First-principles data

With r2SCAN, we obtain for monoclinic Ag5 Ra2 S6 Y1 (C2/m) a nearest-neighbour Ag–S distance of 2.40 Å, a nearest-neighbour Y–S distance of 2.78 Å and a nearest-neighbour Ra–S distance of 3.25 Å. Calculations on Sc3Rh4In (R-3m) with r2SCAN yield a nearest-neighbour Sc–Rh distance of 2.71 Å and a nearest-neighbour Rh–In distance of 2.79 Å. With r2SCAN, we obtain for cubic Mn1 Ni4 Y1 (F-43m) a Ni–Ni nearest-neighbor distance of 2.41 Å, a nearest-neighbour Mn–Ni distance of 2.85 Å and a nearest-neighbour Y–Ni distance of 2.86 Å. Calculations on orthorhombic Cd3 Cs2 Te4 (Ibam) with r2SCAN+rVV10 yield a nearest-neighbour Cd–Te distance of 2.81 Å and a nearest-neighbour Cs–Te distance of 3.91 Å. With r2SCAN+rVV10, we obtain for C24H22K2O12P4 (P-1) a nearest-neighbour H–O distance of 1.02 Å, a nearest-neighbour H–C distance of 1.08 Å, a C–C nearest-neighbor distance of 1.38 Å, a nearest-neighbour P–O distance of 1.50 Å and a nearest-neighbour K–O distance of 2.66 Å. With r2SCAN+U, we obtain for trigonal Cl6 Mg1 Pu1 Tl1 (P-31c) a nearest-neighbour Mg–Cl distance of 2.52 Å, a nearest-neighbour Pu–Cl distance of 2.74 Å and a nearest-neighbour Tl–Cl distance of 3.22 Å. Calculations on La2PdPtP2 (P-6m2) with r2SCAN yield a nearest-neighbour Pd–P distance of 2.45 Å, a nearest-neighbour Pt–P distance of 2.45 Å and a nearest-neighbour La–Pd distance of 3.18 Å. With r2SCAN, we obtain for trigonal Bi1 O6 Rh1 Sb1 (P-31c) a nearest-neighbour Rh–O distance of 1.99 Å, a nearest-neighbour Sb–O distance of 2.00 Å and a nearest-neighbour Bi–O distance of 2.36 Å. With r2SCAN, we obtain for orthorhombic Al3 Ge2 Ni5 (Cmcm) a nearest-neighbour Ni–Al distance of 2.38 Å and a nearest-neighbour Ni–Ge distance of 2.41 Å. Calculations on Ti2Te2O5F5 (P21/m) with r2SCAN+U+rVV10 yield a nearest-neighbour Ti–F distance of 1.81 Å and a nearest-neighbour Te–O distance of 1.87 Å. With r2SCAN+rVV10, we obtain for monoclinic Li3 Pa1 Sn2 Te6 (C2/m) a nearest-neighbour Pa–Te distance of 3.00 Å, a nearest-neighbour Li–Te distance of 3.01 Å and a nearest-neighbour Sn–Te distance of 3.12 Å. Calculations on monoclinic C3H4N4Na2O7 (C2/c) with r2SCAN+rVV10 yield a nearest-neighbour O–H distance of 0.97 Å, a nearest-neighbour O–N distance of 1.24 Å, a nearest-neighbour C–O distance of 1.25 Å, a N–N nearest-neighbor distance of 1.31 Å, a nearest-neighbour C–N distance of 1.36 Å and a nearest-neighbour Na–O distance of 2.31 Å. With r2SCAN, we obtain for monoclinic Ag1 Ga5 Zn4 (C2/m) a nearest-neighbour Zn–Ga distance of 2.62 Å, a Zn–Zn nearest-neighbor distance of 2.63 Å, a Ga–Ga nearest-neighbor distance of 2.68 Å and a nearest-neighbour Ag–Zn distance of 2.74 Å. With r2SCAN+rVV10, we obtain for Ba6N3Se (P21/m) a nearest-neighbour Ba–N distance of 2.49 Å and a nearest-neighbour Ba–Se distance of 3.31 Å. With r2SCAN+U, we obtain for trigonal Cd1 Co1 O6 Pu1 (P-31c) a nearest-neighbour Co–O distance of 1.91 Å, a nearest-neighbour Pu–O distance of 2.00 Å and a nearest-neighbour Cd–O distance of 2.29 Å. Calculations on monoclinic C2H8Cl2CoN4S2 (Cc) with r2SCAN+rVV10 yield a nearest-neighbour N–H distance of 1.01 Å, a nearest-neighbour C–N distance of 1.32 Å, a nearest-neighbour C–S distance of 1.72 Å and a nearest-neighbour Co–Cl distance of 2.25 Å. With r2SCAN, we obtain for monoclinic C1 Fe1 Ge1 Mn2 (C2/m) a nearest-neighbour Fe–C distance of 1.93 Å, a nearest-neighbour Mn–C distance of 2.00 Å and a nearest-neighbour Mn–Ge distance of 2.70 Å. With r2SCAN+rVV10, we obtain for monoclinic Ce2 La1 Na3 Se6 (C2/m) a nearest-neighbour Ce–Se distance of 2.98 Å, a nearest-neighbour La–Se distance of 3.00 Å and a nearest-neighbour Na–Se distance of 3.04 Å. With r2SCAN, we obtain for hexagonal As2 Mg1 O6 (P63/mcm) a nearest-neighbour As–O distance of 1.83 Å and a nearest-neighbour Mg–O distance of 2.19 Å. With r2SCAN, we obtain for orthorhombic Ag1 Al5 (Pmmm) an Al–Al nearest-neighbor distance of 2.79 Å and a nearest-neighbour Ag–Al distance of 2.85 Å. Calculations on Ba6Y2Al4O15 (P2/c) with r2SCAN yield a nearest-neighbour Al–O distance of 1.73 Å, a nearest-neighbour Y–O distance of 2.22 Å and a nearest-neighbour Ba–O distance of 2.50 Å. With r2SCAN+rVV10, we obtain for orthorhombic C2 Cl2 O2 (Pbca) a nearest-neighbour C–O distance of 1.19 Å and a nearest-neighbour C–Cl distance of 1.74 Å. Calculations on orthorhombic Bi3 Cl2 K1 O4 (Cmcm) with r2SCAN yield a nearest-neighbour Bi–O distance of 2.21 Å, a nearest-neighbour K–O distance of 2.70 Å and a nearest-neighbour K–Cl distance of 3.16 Å. With r2SCAN, we obtain for monoclinic Ba1 Cr1 O6 Te1 (C2) a nearest-neighbour Cr–O distance of 1.85 Å, a nearest-neighbour Te–O distance of 1.92 Å and a nearest-neighbour Ba–O distance of 2.68 Å. Calculations on orthorhombic B1 Ir2 Mg2 (Cmmm) with r2SCAN yield a nearest-neighbour Ir–B distance of 2.05 Å and a nearest-neighbour Mg–B distance of 2.39 Å. Calculations on tetragonal Au1 Pd1 Zn2 (P4/mmm) with r2SCAN yield a nearest-neighbour Pd–Zn distance of 2.63 Å and a nearest-neighbour Au–Zn distance of 2.73 Å. With r2SCAN+rVV10, we obtain for cubic Hg1 K1 Rb1 Se1 (F-43m) a nearest-neighbour K–Hg distance of 3.47 Å and a nearest-neighbour Rb–Se distance of 3.47 Å. With r2SCAN, we obtain for TiFeRuGa (I-4m2) a nearest-neighbour Fe–Ga distance of 2.59 Å, a nearest-neighbour Ti–Fe distance of 2.59 Å and a nearest-neighbour Ti–Ru distance of 2.59 Å. With r2SCAN, we obtain for monoclinic Co2 La8 Mg3 (C2/m) a nearest-neighbour La–Co distance of 2.33 Å and a Mg–Mg nearest-neighbor distance of 3.14 Å. With r2SCAN+U+rVV10, we obtain for trigonal Cl9 In1 K3 V2 (P-3m1) a nearest-neighbour V–Cl distance of 2.36 Å, a nearest-neighbour In–Cl distance of 3.01 Å and a nearest-neighbour K–Cl distance of 3.30 Å. Calculations on YAsSe (I4/mmm) with r2SCAN yield an As–As nearest-neighbor distance of 2.76 Å and a nearest-neighbour Y–Se distance of 2.88 Å. With r2SCAN+rVV10, we obtain for CuTiSn2S5 (Cmc21) a nearest-neighbour Cu–S distance of 2.27 Å, a nearest-neighbour Ti–S distance of 2.39 Å and a nearest-neighbour Sn–S distance of 2.56 Å.